Computed values

PBEsol on HSE06 geometries predicts that In on Hf's site next to N on O's site in monoclinic HfO2 [P21/c] (charge -1, spin 1/2, on the O site with 3 Hf at a mean 2.08 Å, about C1 symmetry, nucleus: Hf with 6 O at 2.04 to 2.23 Å and 1 N at 2.10 Å, 2.1 Å from the atom with the most spin) (remark: this charge is never the stable one) has a Voronoi spin population of the atom of 0.002 electrons.

PBEsol on HSE06 geometries gives antisite Si on the C sublattice next to a vanadium dopant on a Si site in 4H-SiC (4H polytype, charge 0, spin 1/2, on the quasi-cubic site of C and the quasi-cubic site of Si, about C1 symmetry, nucleus: Si with 4 C at 1.86 to 1.94 Å, 2.67 Å from the atom with the most spin) a Voronoi spin population of the atom of 0.019 electrons.

HSE06 predicts that a substitutional C impurity next to a substitutional Te impurity (C_Si–Te_Si) in diamond cubic Si [Fd-3m, No. 227] (charge +1, spin 1/2, about C3v symmetry, nucleus: Si with 4 Si at 2.35 to 2.36 Å, 5.51 Å from the atom with the most spin, mean of 3 alike) (remark: sensitive to the k-mesh) has a Voronoi spin population of the atom of 0.013 electrons, a spin-up minus spin-down s occupation in the atom's PAW sphere of 0.001 electrons and a p contribution to the site's PAW-sphere spin magnetisation of 0.005 electrons.